Computed values

When rhombohedral LiNaPb$_2$Cl$_6$ in R3 (ordered, space group R3, 12% unlike pairs) is calculated with r2SCAN meta-GGA, the density is 3.979 g/cm³, the mean distance to the nearest neighbour is 2.682 Å, the lattice constant a is 7.125 Å and the lattice constant c is 37.42 Å. We ran r2SCAN meta-GGA on orthorhombic Ti$_5$Mo in Amm2 and found that its density is 5.513 g/cm³, its mean distance to the nearest neighbour is 2.746 Å, its lattice constant a is 4.507 Å, its lattice constant b is 3.225 Å, its lattice constant c is 13.89 Å and its mean distance from the Mo site to its 14 nearest neighbours is 2.961 Å.